{"compound": "Si(100)-(2×1), with one H on each dimer atom", "system": "band of the C-C stretch of CH bonded to two C and Hf (mixed with the bend of CH bonded to two C and Hf; C-C stretch of CH3 bonded to C; the 3rd highest in wavenumber of 3 such; one mode per cell) at the reacting site after the step Si-H* + Hf(MeCp)2Me(OMe) → Si-Hf(MeCp)2(OMe)* + CH4, 1.2 nm² cell", "method": "r2SCAN+rVV10", "remark": "the product may have lower forms", "mean bond length ⟨r⟩ of the stretching bonds [Å]": 1.417, "k∥ (Cartesian, interatomic, along the bond) [eV/Å²]": 28.8, "relative contribution of the named vibration to the band [%]": 43}
{"compound": "clean Al(111)", "system": "band of the antisymmetric Al-F stretch of F bonded to two Al (one mode per cell) at the reacting site after the step MoF6 → MoF5* + F*, lateral cell size 1.1 nm²", "method": "r2SCAN+rVV10", "remark": "the product may have lower forms", "mean bond length ⟨r⟩ of the stretching bonds [Å]": 1.884, "k∥ (Cartesian, interatomic, along the bond) [eV/Å²]": 5.0}